Computed values

nickel aluminum chromium oxide NiAlCrO4 [P4122]; r2SCAN+U; r2SCAN+U full-QHA orientation-averaged linear expansion coefficient αL(300 K): 4.9 ppm/K; fraction of the positive contribution to thermal expansion canceled by modes with negative Grüneisen parameters at 300 K (r2SCAN+U): 0.0 %